Compound	Space group	Case	Functional	Remark	Result	lab value
MgGeIn2O5	P3m1	-	r2SCAN+rVV10	-	mass per unit volume 5.994 g/cm3; mean nearest-neighbour distance 2.167 Å; lattice parameter a 3.266 Å; lattice constant c 12.19 Å; average distance from the Mg site to its 6 nearest neighbors 2.190 Å	-
Sn5STe4	R3m	-	DFT-PBEsol	-	lattice parameter a 4.376 Å; lattice constant c 53.18 Å; mass per unit volume 6.416 g/cm3; mean nearest-neighbour distance 3.056 Å; smallest first-neighbour distance of tin 2.899 Å; longest Sn bond length in the first coordination shell 3.149 Å	-
Ga2CoIr2FeHf2	#115	-	DFT-r2SCAN	doubtful	cell volume per atom 14.8 A^3/atom	-
Cu2SiSe3	Cc	-0.8% biaxial strain in the (010) plane	DFT-HSE06	-	calculated minimum vertical band gap 1.478 eV; hole conductivity effective mass (directional harmonic mean) 0.333 mₑ	-
stannite Cu2ZnSiTe4	I-42m	-	DFT-PBEsol	-	calculated minimum vertical band gap 0.258 eV	band gap 1.47 eV (stannite, 300 K, direct)
Ti3Ni4	I4/mmm	on the lattice of Ti3Pd4	HSE12s	-	electronic DOS in a window of about ±0.2 eV centered on the Fermi energy 0.643 states/eV per atom	-
Rb2SnH5F	I4mm	-	DFT (LDA)	-	cell volume per atom 15.5 A^3/atom	-
CdGeO3	#62	on the lattice of CdSnO3	DFT-r2SCAN	-	mean nearest-neighbour distance 2.043 Å; average distance from the Ge site to its 6 nearest neighbors 2.035 Å	-
In3Cd2ZnNb	#12	-	DFT-PBEsol	without LO-TO splitting	highest Γ-point phonon frequency 214 1/cm	-
CrHf8	#139	on the lattice of Nb8Cr	mBEEF	-	electronic DOS in a window of about ±0.2 eV centered on the Fermi energy 1.316 states/eV per atom	-
ordered Ba0.25Ca0.75Se	#65	on the lattice of BaCa3S4	DFT-PBEsol	-	θ_D^el 315.5 K	-
Nb4C3P	#166	-	PET-OMat-S (machine-learned potential)	-	lowest optical phonon frequency at Γ (imaginary shown as negative) 88.77 1/cm	-